Calculations on the reaction HCl(g) → HCl(surface, split or whole) on originally adsorbate-free Si(100) with buckled dimer rows in p(2×2) order, with 5.1 HCl nm⁻² added by adsorption (1.18 nm^2 surface supercell) with RPBE//r2SCAN+rVV10 (remark: r2SCAN+rVV10 missed its lab check on metals; a rebuilt layer, which a real surface needn't reach) yield a mean reaction energy (from 3.4 per nm² up to this coverage) of -0.52 eV.

With HSE06//r2SCAN+rVV10, we obtain for the reaction O(surface) + 2 HF(g) → 2 F(surface) + H2O(g) on TiO<sub>2</sub>-terminated (001) face of tetragonal SrTiO<sub>3</sub>, bare to begin with, after each of 7.4 O per nm² is replaced by 2 F (1.21 nm^2 surface supercell) (remark: not checked against measurements; a rebuilt layer, which a real surface needn't reach; the slab may be too thin) a mean reaction energy (from zero up to this coverage) of -2.11 eV and a mean reaction energy (from 5.0 per nm² up to this coverage) of -1.74 eV.

Calculations on the reaction F(g) → F(surface) on bare Ag(100) following fluorine adsorption, 3.0 × 10¹⁴ cm⁻² F added (1.33 nm^2 surface supercell) with RPBE//r2SCAN+rVV10 (remark: r2SCAN+rVV10 missed its lab check) yield a mean reaction energy (from zero up to this coverage) of -3.31 eV.

With r2SCAN+rVV10, we obtain for the reaction Cl(g) → Cl(surface) on initially bare diamond(100), with symmetric dimers (2×1), after adsorbing 19.8 Cl per nm² (1.01 nm² cell) (remark: this method missed its lab check on metals; a rebuilt layer, which a real surface needn't reach; r2SCAN+rVV10's magnetism here may be an artefact) a mean reaction energy (from zero up to this coverage) of -2.10 eV.

With r2SCAN+rVV10, we obtain for the reaction H2S(g) → S(surface) + H2(g) on bare Rh(100) following sulfur adsorption, 3.5 × 10¹⁴ cm⁻² S added (1.15 nm^2 surface supercell) (remark: this method missed its lab check; its electronic state is in doubt) a mean reaction energy (from zero up to this coverage) of -3.14 eV.

With r2SCAN+rVV10, we obtain for the reaction O(surface) + H2S(g) → S(surface) + H2O(g) on initially bare rutile SnO2(110), after replacing 7.0 O per nm² by S (1.29 nm² cell) (remark: not checked against measurements; sensitive to the slab's thickness) a mean reaction energy (from zero up to this coverage) of -0.42 eV and a mean reaction energy (from 4.7 per nm² up to this coverage) of -0.17 eV.

With RPBE//r2SCAN+rVV10, we obtain for the reaction F(g) → F(surface) on bare Nb(110) following fluorine adsorption, 3.3 × 10¹⁴ cm⁻² F added (0.92 nm^2 surface supercell) (remark: r2SCAN+rVV10 missed its lab check) a mean reaction energy (from zero up to this coverage) of -5.38 eV.

Calculations on the reaction HF(g) → F(surface) + 1/2 H2(g) on bare W(100) following fluorine adsorption, 10.0 × 10¹⁴ cm⁻² F added (0.80 nm^2 surface supercell) with rev-vdW-DF2//r2SCAN+rVV10 (remark: r2SCAN+rVV10 missed its lab check; r2SCAN+rVV10's magnetism here may be an artefact) yield a mean reaction energy (from zero up to this coverage) of -1.77 eV.

With r2SCAN+rVV10, we obtain for the reaction O(surface) + F2(g) → 2 F(surface) + 1/2 O2(g) on restructured fluorinated hexagonal-La<sub>2</sub>O<sub>3</sub>(0001) slab with F, after exchanging 0.8 O per nm² for 2 F each (1.20 nm^2 surface supercell) (remark: not checked against measurements) a mean reaction energy (from zero up to this coverage) of -5.09 eV.

With r2SCAN+rVV10, we obtain for the reaction OH(surface) + HCl(g) → Cl(surface) + H2O(g) on Ge(100)-(2×1), with one OH and one H on each dimer, and every OH on the same side of the row, after replacing 0.8 OH per nm² by Cl (1.28 nm² cell) (remark: this method missed its lab check on metals) a mean reaction energy (from zero up to this coverage) of -0.61 eV.

Calculations on the reaction 1/2 H2(g) → H(surface) on WZ-ZnO(10-10) (clean surface + 17.9 H_ads per nm²) (1.34 nm^2 surface supercell) with HSE06//r2SCAN+rVV10 (remark: not checked against measurements; a rebuilt layer, which a real surface needn't reach) yield a mean reaction energy (from 11.9 per nm² up to this coverage) of 0.09 eV.

Calculations on the reaction HF(g) → F(surface) + 1/2 H2(g) on HfN (100) surface, bare before adsorption, with 4.9 × 10¹⁴ F atoms/cm² adsorbed (0.81 nm^2 surface supercell) with RPBE//r2SCAN+rVV10 (remark: not checked against measurements; r2SCAN+rVV10's magnetism here may be an artefact) yield a mean reaction energy (from zero up to this coverage) of -2.23 eV.

Calculations on the reaction HBr(g) → Br(surface) + 1/2 H2(g) on InP (110) surface, bare before adsorption, with 10.9 × 10¹⁴ Br atoms/cm² adsorbed (1.47 nm^2 surface supercell) with r2SCAN+rVV10 (remark: this method missed its lab check on metals; a rebuilt layer, which a real surface needn't reach) yield a mean reaction energy (from zero up to this coverage) of -0.91 eV.

Calculations on the reaction 1/2 N2(g) → N(surface) on bare Mo(211) following nitrogen adsorption, 16.5 × 10¹⁴ cm⁻² N added (0.97 nm^2 surface supercell) with RPBE//r2SCAN+rVV10 (remark: r2SCAN+rVV10 missed its lab check; a rebuilt layer, which a real surface needn't reach; its electronic state is in doubt; r2SCAN+rVV10's magnetism here may be an artefact) yield a mean reaction energy (from zero up to this coverage) of -0.78 eV and a mean reaction energy (from 12.4 per nm² up to this coverage) of -0.05 eV.

Calculations on the reaction HCl(g) → Cl(surface) + 1/2 H2(g) on initially bare Pd(100), after adsorbing 19.8 Cl per nm² (1.21 nm² cell) with RPBE//r2SCAN+rVV10 (remark: r2SCAN+rVV10 missed its lab check; a rebuilt layer, which a real surface needn't reach; its electronic state is in doubt; r2SCAN+rVV10's magnetism here may be an artefact) yield a mean reaction energy (from zero up to this coverage) of 0.18 eV.